* SiGe [P3m1]: SCAN calculated E_g (direct) 0.747 eV
* BaMnPbSb [Imm2], on the lattice of BaMnPbBi: vdW-DF-cx DOS at the Fermi level 0.720 states/eV per atom, maximum site-projected spin moment 3.907 Bohr magnetons
* monoclinic MoP2 (molybdenum diphosphide) [C2/m], +2% axial strain in the [010] direction: MACE-MPA-0 (machine-learned potential) energy difference ΔE with respect to the unstrained lattice 4.068 meV per atom, tension-positive uniaxial stress 4.378 GPa
* MoSSe, isolated sheet, strained +2% along both in-plane axes: r²SCAN (remark: doubtful) EA 4.89 eV